Calculated properties

At the HSE level, the (110) surface of AgCl in P42/mnm (22.5 Å film) (remark: doubtful: the cells may differ in a second way, such as a distortion that only some of them made, so their differences needn't come from the stated change) shows a calculated bandgap energy of 2.4 eV. Experimentally, bulk AgCl (phase not stated) has a band gap of 3.2 eV (50 K).
According to r²SCAN, Zr4AuGa in P4/mcc has a lattice parameter a of 6.786 Å, a cell parameter along the c axis of 5.414 Å, a ρ_calc of 8.413 g/cc, an average nearest-neighbour interatomic distance of 2.821 Å and a closest atom–atom distance of 2.707 Å.
According to GGA-PBEsol, Ba2PN3 in #63 has an E_f of -1.0 eV/atom.
According to GGA-PBEsol, cadmium selenide(100) in #59 (6.5 Å film) has a surface formation energy of 0.3 J/m².
According to GGA-PBEsol, a P atom occupying a S lattice site (P_S) in AgCo2S4 in #141 (1 in 16) has a substitution energy E_sub of 0.5 eV.
At the PET-MAD-S 1.6 (machine-learned potential) level, Ti2NbRh3 in P4/mmm shows a bulk modulus of 176 GPa.
At the PET-OMat-S (machine-learned potential) level, AgSr4 in #43 shows a lowest zone-centre optic mode frequency (negative when imaginary) of 34.33 cm-1.
According to r2SCAN+D3(BJ), a sheet of Na2UI6 in R-3 (1 layer) has a total magnetic moment per atom of 0.2 μB per atom.